Computed values

Measurements on unstrained GaP (F-43m) find an electronic permittivity of 9.084 (single crystal) and a refractive index of 3.31 (visible). Calculations on hexagonal gallium monophosphide ((10-10)-plane biaxial strain: -1.5%) with r²SCAN yield a lowest optical-branch frequency at the BZ center (negative for an imaginary mode) of 77.78 1/cm, an average high-frequency dielectric constant of 9.118 and a polarization-averaged long-wavelength refractive index of 3.020. As measured, Ba3P2O8 (R-3m) has a refractive index of 1.645 (at 589 nm, greatest principal value). With r2SCAN+D3(BJ)-ATM, we obtain for mazorite (Ba3P2O8) a lowest optical-branch frequency at the BZ center (negative for an imaginary mode) of 69.00 1/cm, an average high-frequency dielectric constant of 3.126, a polarization-averaged long-wavelength refractive index of 1.768 and a ne − no of -0.006. With r²SCAN, we obtain for Rb2AuCuSe2 (C2/m) a lowest optical-branch frequency at the BZ center (negative for an imaginary mode) of 25.76 1/cm. Calculations on sulfur(VI) oxide (P21/c) ([001], [010] shear strain component = +1.5%) with r2SCAN+D3(BJ) yield a lowest optical-branch frequency at the BZ center (negative for an imaginary mode) of 47.52 1/cm. Calculations on Rh2ZnAl (Fm-3m) ([001] axis strained uniaxially by -1%) with r²SCAN yield a lowest optical-branch frequency at the BZ center (negative for an imaginary mode) of 203.3 1/cm. Calculations on Pt3TeS2Se3 (Cm) ([010] axis strained uniaxially by -3%) with r2SCAN+D3(BJ) yield a lowest optical-branch frequency at the BZ center (negative for an imaginary mode) of 66.50 1/cm. With PBEsol, we obtain for Nb3WSn2 (Amm2) a lowest optical-branch frequency at the BZ center (negative for an imaginary mode) of 98.05 1/cm. With PBEsol, we obtain for Mn2CoIn (F-43m) (remark: not the ground state) a lowest optical-branch frequency at the BZ center (negative for an imaginary mode) of 155.7 1/cm. With PBEsol, we obtain for Mg4Te3O (P-43m) a lowest optical-branch frequency at the BZ center (negative for an imaginary mode) of 47.09 1/cm. With PBEsol, we obtain for cesium silicofluoride (Fm-3m) a lowest optical-branch frequency at the BZ center (negative for an imaginary mode) of 63.09 1/cm. With r2SCAN+D3(BJ)-ATM, we obtain for Li2BeSiTe4 (I-4) (at 6 GPa) a lowest optical-branch frequency at the BZ center (negative for an imaginary mode) of 48.13 1/cm, an average high-frequency dielectric constant of 6.807 and a polarization-averaged long-wavelength refractive index of 2.609. Calculations on La2TiNbGe2 (P-4m2) (+2% biaxial strain in (001), no Poisson relaxation) with HSE06 yield a lowest optical-branch frequency at the BZ center (negative for an imaginary mode) of 78.86 1/cm.